Calculated properties

Compound  Space group  Case  Method  Area fraction of {0 1 14} facets in the Wulff shape [%]
Y8HfN8F2  R-3m  face: (0 1 14)  r²SCAN+rVV10  31
rhombohedral K2Ti5N7  No. 166  face: (0 1 14)  r2SCAN  74